LDA predicts that a single CuInP2S6-type layer of AgScP2Se6 (P↑, relaxed from a polar initial configuration) (remark: not checked against measurements; it has no polar well) has a valence band maximum with respect to the top-surface vacuum level of -5.745 eV and a conduction band edge Ec relative to the vacuum level on the upper side of -4.278 eV.

rev-vdW-DF2 gives bilayer WSSe with the Se–Se interface (S–W–Se/Se–W–S) and AbA BcB stacking (εxx = εyy = -4%, atomic planes listed from the bottom, A/B/C for anions and a/b/c for cations) (remark: not checked against measurements) a valence band maximum with respect to the top-surface vacuum level of -5.898 eV and a conduction band edge Ec relative to the vacuum level on the upper side of -4.575 eV.

optB86b-vdW gives a parallel bilayer of CdI2-type ZnCl2 on PtS2 in AbC AbC stacking (sites lettered from the bottom, anions in capitals, strained to a common lattice) (remark: not checked against measurements) a valence band maximum with respect to the top-surface vacuum level of -6.279 eV and a conduction band edge Ec relative to the vacuum level on the upper side of -4.531 eV.

rev-vdW-DF2 gives a bilayer of GaSe-type GaInTe2 (Te-In-Ga-Te from the bottom) on GaSe-type GaInTe2 (Te-Ga-In-Te from the bottom) in AbbA BaaB stacking (stacking listed bottom to top, anions in uppercase) (remark: not checked against measurements) a valence band maximum with respect to the top-surface vacuum level of -5.161 eV and a conduction band edge Ec relative to the vacuum level on the upper side of -4.351 eV.

HSE06 on r2SCAN+rVV10 geometries gives a bilayer of MoSiGeN4 (N-Si-N-Mo-N-Ge-N from the bottom) on WSi2N4 in AbBcBbA BaAcAaB stacking (stacking listed bottom to top, anions in uppercase, layers strained to a common in-plane lattice constant) (remark: not checked against measurements) a vacuum-aligned VBM at Γ (upper-side vacuum) of -6.040 eV, a proportion of the valence-band-edge state localised in layer 1 from the bottom of 97 %, a proportion of the valence-band-edge state localised in layer 2 from the bottom of 3 %, a CBM energy at the K point referenced to the top-surface vacuum level of -4.216 eV, a layer-projected weight of the conduction band minimum (CBM) on layer 1 from the bottom of 0.00 % and a layer-projected weight of the conduction band minimum (CBM) on layer 2 from the bottom of 100 %.

HSE06 on r2SCAN+rVV10 geometries predicts that GaSe-prototype AlTe (one layer) over a polar α-In2Se3-prototype In2S3 monolayer (commensurate 1×1-on-1×1 stacking, mismatch taken up by the polar layer, P pointing into the GaSe-type AlTe placed on the fourfold-coordinated face) (remark: not checked against measurements) has an energy of the top of the valence band measured from the vacuum level on the upper side, at 0.19 of the distance from Γ to K of -5.713 eV, a proportion of the valence-band-edge state localised in layer 1 from the bottom of 12 %, a proportion of the valence-band-edge state localised in layer 2 from the bottom of 88 %, a zone-center conduction-band minimum (CBM) measured from the upper-surface vacuum level of -4.349 eV, a layer-projected weight of the conduction band minimum (CBM) on layer 1 from the bottom of 89 % and a layer-projected weight of the conduction band minimum (CBM) on layer 2 from the bottom of 11 %.

r2SCAN+rVV10 predicts that a heterobilayer of PtSSe over HfS2, stacked AbC BaC, with atomic planes S, Pt, Se from the bottom up in the upper layer (stacking listed bottom to top, anions in uppercase, layers strained to a common in-plane lattice constant) (remark: not checked against measurements) has an energy of the top of the valence band measured from the vacuum level on the upper side, at 0.25 of the distance from Γ to K of -5.713 eV, a proportion of the valence-band-edge state localised in layer 1 from the bottom of 16 %, a proportion of the valence-band-edge state localised in layer 2 from the bottom of 84 %, a CBM at M vs. vacuum (top surface) of -4.584 eV, a layer-projected weight of the conduction band minimum (CBM) on layer 1 from the bottom of 99 % and a layer-projected weight of the conduction band minimum (CBM) on layer 2 from the bottom of 1 %.

PBEsol with spin-orbit coupling predicts that SnS-structured monolayer SnTe (ε_zigzag = +2%, armchair axis fixed, relaxed from a polar configuration) (remark: not checked against measurements; it has no polar well) has an energy of the top of the valence band measured from the vacuum level on the upper side, at 0.80 of the distance from Γ to Y of -4.004 eV and a conduction band minimum relative to the vacuum above (at 0.80 of the way from Γ to X) of -3.654 eV.

optB86b-vdW predicts that a bilayer of HfSSe (S-Hf-Se from the bottom) in AbC AbC stacking (stacking listed bottom to top, anions in uppercase) (remark: not checked against measurements) has a valence band maximum with respect to the top-surface vacuum level of -5.844 eV and a conduction band edge Ec relative to the vacuum level on the upper side of -5.212 eV.

optB86b-vdW predicts that a bilayer of GaSe-type GaInS2 (S-In-Ga-S from the bottom) on HfSe2 in AbC BaaB stacking (stacking listed bottom to top, anions in uppercase, layers strained to a common in-plane lattice constant) (remark: not checked against measurements) has a valence band maximum with respect to the top-surface vacuum level of -5.345 eV and a conduction band edge Ec relative to the vacuum level on the upper side of -4.883 eV.

PBEsol predicts that an NbOI2-type monolayer of NbOClI (Cl and I on alternate bridges, with the metals paired across Cl) (relaxed from a polar start) (remark: not checked against measurements) has a valence band maximum with respect to the top-surface vacuum level of -5.740 eV and a conduction band edge Ec relative to the vacuum level on the upper side of -5.033 eV.

rev-vdW-DF2 with spin-orbit coupling gives an antiparallel MgCl2/ZrS2 heterobilayer with AbC BaC stacking (MgCl2 on top) (stacking listed bottom to top, anions in uppercase, layers strained to a common in-plane lattice constant) (remark: not checked against measurements) a vacuum-aligned VBM at Γ (upper-side vacuum) of -6.455 eV, a proportion of the valence-band-edge state localised in layer 1 from the bottom of 100 %, a proportion of the valence-band-edge state localised in layer 2 from the bottom of 0.00 %, a CBM at M vs. vacuum (top surface) of -5.420 eV, a layer-projected weight of the conduction band minimum (CBM) on layer 1 from the bottom of 100 % and a layer-projected weight of the conduction band minimum (CBM) on layer 2 from the bottom of 0.00 %.